DFT results

According to r2SCAN, the 151Eu Mössbauer spectrum of NaEuIrH₆ (F4̄3m) has a chemical isomer shift of europium with respect to EuF₃ of -11.8 mm/s and a europium nuclear quadrupole coupling e²Qq of 0.00 mm/s.

At the r²SCAN+rVV10 level, the 151Eu Mössbauer spectrum of EuAcS₂ (P4/mmm) shows a chemical isomer shift of europium with respect to EuF₃ of -11.7 mm/s, a europium nuclear quadrupole coupling e²Qq of 1.61 mm/s, a zz component of the Eu electric-field-gradient tensor in its principal axis system of 1.28 ×10²¹ V/m² and an EFG asymmetry parameter η at the Eu site of 0.06.

At the r2SCAN level, the 151Eu Mössbauer spectrum of EuPdPt (Imma) shows a chemical isomer shift of europium with respect to EuF₃ of -6.4 mm/s, a europium nuclear quadrupole coupling e²Qq of 1.31 mm/s, a zz component of the Eu electric-field-gradient tensor in its principal axis system of 1.04 ×10²¹ V/m² and an EFG asymmetry parameter η at the Eu site of 0.77.

According to r²SCAN+rVV10, the 151Eu Mössbauer spectrum of K₂LiEuCl₆ (Fm3̄m) has a chemical isomer shift of europium with respect to EuF₃ of 0.9 mm/s.

At the r2SCAN level, the 151Eu Mössbauer spectrum of EuIrAgH₆ (F4̄3m) shows a chemical isomer shift of europium with respect to EuF₃ of -11.0 mm/s and a europium nuclear quadrupole coupling e²Qq of 0.00 mm/s.

At the r2SCAN level, the 151Eu Mössbauer spectrum of EuZnSn (Pnma) shows a chemical isomer shift of europium with respect to EuF₃ of -9.7 mm/s, a europium nuclear quadrupole coupling e²Qq of 3.62 mm/s, a zz component of the Eu electric-field-gradient tensor in its principal axis system of 2.88 ×10²¹ V/m² and an EFG asymmetry parameter η at the Eu site of 0.17.

According to r2SCAN, the 151Eu Mössbauer spectrum of EuCu2 (Imma) has a chemical isomer shift of europium with respect to EuF₃ of -5.2 mm/s, a europium nuclear quadrupole coupling e²Qq of -3.57 mm/s, a zz component of the Eu electric-field-gradient tensor in its principal axis system of -2.84 ×10²¹ V/m² and an EFG asymmetry parameter η at the Eu site of 0.19.

According to r2SCAN, the 151Eu Mössbauer spectrum of Eu₂H₃I (P3̄m1) has a chemical isomer shift of europium with respect to EuF₃ of -11.7 mm/s, a europium nuclear quadrupole coupling e²Qq of 8.62 mm/s, a zz component of the Eu electric-field-gradient tensor in its principal axis system of 6.86 ×10²¹ V/m² and an EFG asymmetry parameter η at the Eu site of 0.00.

According to r2SCAN, the 151Eu Mössbauer spectrum of EuNi₂Ge₂ (I4/mmm) has a chemical isomer shift of europium with respect to EuF₃ of -7.6 mm/s, a europium nuclear quadrupole coupling e²Qq of -4.05 mm/s, a zz component of the Eu electric-field-gradient tensor in its principal axis system of -3.22 ×10²¹ V/m² and an EFG asymmetry parameter η at the Eu site of 0.04.

According to r2SCAN, the 151Eu Mössbauer spectrum of EuPdPb₂ (Cmcm) has a chemical isomer shift of europium with respect to EuF₃ of -10.5 mm/s, a europium nuclear quadrupole coupling e²Qq of -8.08 mm/s, a zz component of the Eu electric-field-gradient tensor in its principal axis system of -6.43 ×10²¹ V/m² and an EFG asymmetry parameter η at the Eu site of 0.48.

According to r²SCAN+rVV10, the 151Eu Mössbauer spectrum of EuV₂O₂F₈ (P1̄) has a chemical isomer shift of europium with respect to EuF₃ of -6.7 mm/s.

According to r2SCAN, the 151Eu Mössbauer spectrum of CaEu₂ReO₆ (P2₁/c) has a chemical isomer shift of europium with respect to EuF₃ of -7.4 mm/s.

At the r2SCAN level, the 151Eu Mössbauer spectrum of EuNpO4(OH)·H2O (P-1) shows a chemical isomer shift of europium with respect to EuF₃ of -1.1 mm/s.

According to r2SCAN, the 151Eu Mössbauer spectrum of Ra₂Eu(BO₃)₂ (C2/m) has a chemical isomer shift of europium with respect to EuF₃ of -12.4 mm/s, a europium nuclear quadrupole coupling e²Qq of -12.97 mm/s, a zz component of the Eu electric-field-gradient tensor in its principal axis system of -10.3 ×10²¹ V/m² and an EFG asymmetry parameter η at the Eu site of 0.38.

According to r2SCAN, the 151Eu Mössbauer spectrum of EuPaP2 (R-3m) has a chemical isomer shift of europium with respect to EuF₃ of -7.9 mm/s, a europium nuclear quadrupole coupling e²Qq of -3.05 mm/s, a zz component of the Eu electric-field-gradient tensor in its principal axis system of -2.43 ×10²¹ V/m² and an EFG asymmetry parameter η at the Eu site of 0.00.

At the r2SCAN level, the 151Eu Mössbauer spectrum of EuDy2S4 (Pnma) shows a chemical isomer shift of europium with respect to EuF₃ of -12.6 mm/s, a europium nuclear quadrupole coupling e²Qq of -2.67 mm/s, a zz component of the Eu electric-field-gradient tensor in its principal axis system of -2.12 ×10²¹ V/m² and an EFG asymmetry parameter η at the Eu site of 0.40.

At the r²SCAN+rVV10 level, the 151Eu Mössbauer spectrum of K₂EuCuCl₆ (I4/mmm) shows a chemical isomer shift of europium with respect to EuF₃ of -5.5 mm/s.

At the r2SCAN level, the 151Eu Mössbauer spectrum of EuAg₂SnS₄ (I222) shows a chemical isomer shift of europium with respect to EuF₃ of -14.3 mm/s, a europium nuclear quadrupole coupling e²Qq of -6.90 mm/s, a zz component of the Eu electric-field-gradient tensor in its principal axis system of -5.49 ×10²¹ V/m² and an EFG asymmetry parameter η at the Eu site of 0.09.

At the r²SCAN+rVV10 level, the 151Eu Mössbauer spectrum of EuAg₂GeSe₄ (I222) shows a chemical isomer shift of europium with respect to EuF₃ of -13.7 mm/s, a europium nuclear quadrupole coupling e²Qq of -7.16 mm/s, a zz component of the Eu electric-field-gradient tensor in its principal axis system of -5.70 ×10²¹ V/m² and an EFG asymmetry parameter η at the Eu site of 0.08.

At the r2SCAN level, the 151Eu Mössbauer spectrum of EuMgAg5 (I-4m2) shows a chemical isomer shift of europium with respect to EuF₃ of -8.6 mm/s, a europium nuclear quadrupole coupling e²Qq of -2.36 mm/s, a zz component of the Eu electric-field-gradient tensor in its principal axis system of -1.88 ×10²¹ V/m² and an EFG asymmetry parameter η at the Eu site of 0.00.

At the r2SCAN level, the 151Eu Mössbauer spectrum of Sr₂EuNbO₆ (P2₁/c) shows a chemical isomer shift of europium with respect to EuF₃ of 2.8 mm/s.

According to r2SCAN, the 151Eu Mössbauer spectrum of Eu₂(CN₂)Br₂ (C2/m) has a chemical isomer shift of europium with respect to EuF₃ of -13.5 mm/s, a europium nuclear quadrupole coupling e²Qq of 6.63 mm/s, a zz component of the Eu electric-field-gradient tensor in its principal axis system of 5.28 ×10²¹ V/m² and an EFG asymmetry parameter η at the Eu site of 0.72.

According to r2SCAN, the 151Eu Mössbauer spectrum of Na₃EuF₆ (R3̄) has a chemical isomer shift of europium with respect to EuF₃ of 2.0 mm/s.

At the r2SCAN level, the 151Eu Mössbauer spectrum of Ba₂EuReO₆ (Fm3̄m) shows a chemical isomer shift of europium with respect to EuF₃ of -4.2 mm/s and a europium nuclear quadrupole coupling e²Qq of 0.00 mm/s.

At the r2SCAN level, the 151Eu Mössbauer spectrum of Tl2EuP4O12 (I-4) shows a chemical isomer shift of europium with respect to EuF₃ of -14.4 mm/s, a europium nuclear quadrupole coupling e²Qq of -5.93 mm/s, a zz component of the Eu electric-field-gradient tensor in its principal axis system of -4.72 ×10²¹ V/m² and an EFG asymmetry parameter η at the Eu site of 0.00.

At the r2SCAN level, the 151Eu Mössbauer spectrum of Eu₂RhAl₄Ge₂ (I4/mmm) shows a chemical isomer shift of europium with respect to EuF₃ of -8.1 mm/s, a europium nuclear quadrupole coupling e²Qq of 4.86 mm/s, a zz component of the Eu electric-field-gradient tensor in its principal axis system of 3.87 ×10²¹ V/m² and an EFG asymmetry parameter η at the Eu site of 0.00.

At the r²SCAN+rVV10 level, the 151Eu Mössbauer spectrum of Eu₂(C₄O₄)₂(C₂O₄)·4H₂O (P2₁/c) shows a chemical isomer shift of europium with respect to EuF₃ of -1.3 mm/s.

According to r2SCAN, the 151Eu Mössbauer spectrum of EuAg₄In₈ (I4/mmm) has a chemical isomer shift of europium with respect to EuF₃ of -11.9 mm/s.

According to r2SCAN, the 151Eu Mössbauer spectrum of EuSc₂Se₄ (Pnma) has a chemical isomer shift of europium with respect to EuF₃ of -12.1 mm/s, a europium nuclear quadrupole coupling e²Qq of 1.36 mm/s, a zz component of the Eu electric-field-gradient tensor in its principal axis system of 1.08 ×10²¹ V/m² and an EFG asymmetry parameter η at the Eu site of 0.54.

According to r2SCAN, the 151Eu Mössbauer spectrum of EuTi(BO₃)₂ (R3̄) has a chemical isomer shift of europium with respect to EuF₃ of -10.6 mm/s, a europium nuclear quadrupole coupling e²Qq of -5.74 mm/s, a zz component of the Eu electric-field-gradient tensor in its principal axis system of -4.56 ×10²¹ V/m² and an EFG asymmetry parameter η at the Eu site of 0.00.

According to r2SCAN, the 151Eu Mössbauer spectrum of EuRuGe (P4/nmm) has a chemical isomer shift of europium with respect to EuF₃ of -6.6 mm/s, a europium nuclear quadrupole coupling e²Qq of -6.24 mm/s, a zz component of the Eu electric-field-gradient tensor in its principal axis system of -4.97 ×10²¹ V/m² and an EFG asymmetry parameter η at the Eu site of 0.00.

At the r²SCAN+rVV10 level, the 151Eu Mössbauer spectrum of EuSn₂P₂ (R3̄m) shows a chemical isomer shift of europium with respect to EuF₃ of -9.7 mm/s, a europium nuclear quadrupole coupling e²Qq of 3.39 mm/s, a zz component of the Eu electric-field-gradient tensor in its principal axis system of 2.70 ×10²¹ V/m² and an EFG asymmetry parameter η at the Eu site of 0.00.